First-principles data

1. KB2NbO6 [R-3]: r2SCAN calculated band gap 3.21 eV